DFT results

HSE06 gives a vanadium-for-Pb substitution in tetragonal PTO a d_min(V–O), q = -1 of 1.98 Å and an off-center displacement of V (charge state -1) of 0.92 Å.
DD-RSH-CAM gives a vanadium-for-Si substitution in zircon-type ZrSiO4 a d_min(V–O), q = +1 of 1.67 Å, an off-center displacement of V (charge state +1) of 0.00 Å, a d_min(V–O), q = 0 of 1.75 Å, an off-center displacement of V (charge state 0) of 0.00 Å, a d_min(V–O), q = -1 of 1.83 Å and an off-center displacement of V (charge state -1) of 0.00 Å.